Calculated properties

- RuNi2Cu2Al5, (110) film, about 8 Å thick (on the ordered crystal's own axes), with Pt for the outermost Al: HSE06 density of states within about 0.2 eV of the Fermi energy 0.388 states/eV per atom
- CaCu9Cd2, (100) film, about 8 Å thick, with Hg for the outermost Cd: PBEsol mean NN distance 2.516 angstrom, vertical distance between the top and bottom atoms 6.991 angstrom, shortest interatomic distance between a substituted site and the remainder of the film 2.840 angstrom
- Cu2PdCo4Pt in P4/mmm, No. 123: PBEsol net magnetization 0.94 μB/atom
- TaNbFe2B2 in Amm2, No. 38, C incorporated on the B sublattice (C_B) (site 1 of 2), 1 in 10: OFR2 density of states within about 0.4 eV of the Fermi energy 0.372 states/eV per atom, spin polarization near E_F -8.94 %, total magnetic moment per cell 19.89 μB, highest spin magnetic moment among all atomic sites 2.241 μB
- TiCo2Pt in P4/mmm, No. 123, neutral Ti vacancy (V_Ti), 32-atom cell, from the pure elements: r2SCAN (remark: doubtful: the cells may be in different spin or electronic states, so their differences needn't come from the stated change) defect formation energy 1.20 eV
- CaAg2S2 in P-3m1: WC electron effective mass m* 0.14 mₑ
- (110)-oriented La2PdAl2 surface in C2/m, No. 12, 8.4 Å film: r2SCAN+SOC work function Φ 3.26 eV
- Ga6As5Sb in Pm, No. 6, neutral Cu interstitial (Cu_i), 48-atom cell, from the pure elements: SOGGA (remark: doubtful: it includes the strain energy of another functional's geometry) defect formation energy 1.38 eV
- BaCuN in P4_2/mmc, No. 131, Ag incorporated on the Cu sublattice (Ag_Cu), 1 in 8: HSE06 theoretical largest energy gap near the Fermi level 0.276 eV, theoretical energy gap between occupied and unoccupied states 0.276 eV
- zinc-blende CdS in F-43m, Ge substituting for S, 1 in 16: HSE06 (remark: doubtful: it includes the strain energy of another functional's geometry) substitutional energy 4.32 eV
- Zr2Cu2Zn in P4/mbm, Li substituting for Zn, 1 in 6: r2SCAN lattice constant a 6.961 angstrom, cell parameter along the c axis 3.512 angstrom, doped-site bond distance d_avg, averaged over the 4 nearest neighbours 2.726 angstrom, change in cell volume per atom 0.673 %
- SrZnB2O5 in C2, No. 5, neutral B vacancy (V_B), 27-atom cell: DD-RSH-CAM (remark: doubtful) theoretical largest energy gap near the Fermi level 5.598 eV
- Al2SiS in I-42d, No. 122: MS2 cell volume per atom 21.6 Å³/atom
- TaNbRu5Co in P4/mmm, neutral Nb-on-Ta antisite, 32-atom cell, from the pure elements: r2SCAN+rVV10+SOC defect formation energy 0.25 eV
- SrGeF6 in R-3m: BEEF-vdW (remark: doubtful: it includes the strain energy of another functional's geometry) ΔH_f -3.14 eV per atom
- BiSb3Te6, (010) film, about 8 Å thick (on the ordered crystal's own axes): r2SCAN ionization potential 4.98 eV
- (11-20)-oriented BaHfAs2 surface in R-3m, No. 166, 4.0 Å film: r2SCAN+SOC (remark: doubtful: it includes the strain energy of another functional's geometry) surface energy per unit area 0.57 J/m²
- Mg2RhSn in P63/mmc, Au substituting for Rh, 1 in 8: r2SCAN+rVV10 density of states within about 0.4 eV of the Fermi energy 0.284 states/eV per atom
- (100)-oriented KAu3Sn3 surface in Pmmn, No. 59, 11.6 Å film: PBEsol work function Φ 3.90 eV
- (110)-oriented ZrTi3Nb3 surface in P2_1/m, No. 11, 7.7 Å film: HSE06 (remark: doubtful: it includes the strain energy of another functional's geometry) surface energy per unit area 2.07 J/m²
- LiSb3O4Cl2 in Amm2, (110) surface, 7.5 Å film: PBEsol EA 3.44 eV
- FrPbSb in C2/m, No. 12, Bi incorporated on the Sb sublattice (Bi_Sb), 1 in 12: HSE06 (remark: doubtful: it includes the strain energy of another functional's geometry) substitutional energy 0.16 eV
- Ba2SrAg6 in P-31m, No. 162, neutral Ag vacancy (V_Ag), 27-atom cell, from the pure elements: r2SCAN defect formation energy 0.65 eV
- Si8P7N in Cm, No. 8: r2SCAN threshold energy for strong absorption (10 per micrometer) 1.811 eV, spectral reflectance at 589 nm 36.98 %, refractive index at a wavelength of 589 nm 3.927, k at 589 nm 0.805, refractive index at a wavelength of 193 nm 1.754, k at 193 nm 2.694